Computed values

Mo6IrPt [Pm-3] by PET-OMAD-S (machine-learned potential) -> volume 15.1 Å³ per atom
Ga3Al4P6Sb [R3m] by PET-MAD-S 1.6 (machine-learned potential) -> volume 21.5 Å³ per atom
HfAg2 [P6/mmm, hexagonal] by PET-MAD-S 1.6 (machine-learned potential) -> volume 18.5 Å³ per atom
In2PAs [Pmn21] by MS-B86bl -> volume 27.6 Å³ per atom
LiCaCoH6 [F-43m, cubic] by PET-OMat-S+D3(BJ) (machine-learned potential) -> volume 8.2 Å³ per atom
RbCdP [P4/nmm, tetragonal] by optPBE-vdW -> volume 28.3 Å³ per atom
Ba2SrRuS6 [R-3, rhombohedral] by HSE06 hybrid DFT (remark: not the ground state; doubtful) -> volume 26.4 Å³ per atom
Zr4CN3 [R-3m, rhombohedral] by r2SCAN+SOC -> volume 12.3 Å³ per atom
GaSc2Al3N6 [P3m1, trigonal] by PET-OMAD-S (machine-learned potential) -> volume 9.4 Å³ per atom
AgCuGa2Se4 [I-42m, tetragonal] by BEEF-vdW -> volume 24.8 Å³ per atom
Cs2KZrOH5 [I4mm, tetragonal], -1% [100] uniaxial strain by MACE-MPA-0 (machine-learned potential) -> volume 21.0 Å³ per atom
Zr2NbSi2 [P4/mbm, tetragonal] by r2SCAN meta-GGA -> volume 17.8 Å³ per atom
BaGaSi [P4/nmm, tetragonal] by r2SCAN meta-GGA -> volume 27.8 Å³ per atom
TiRu2RhAl2 [Cmmm, orthorhombic] by PET-OMAD-S (machine-learned potential) -> volume 13.5 Å³ per atom
BaAu3In [I4mm, tetragonal] by DFT-LDA -> volume 24.1 Å³ per atom
W2STeSe2 [Cm, monoclinic] by optB88-vdW -> volume 22.1 Å³ per atom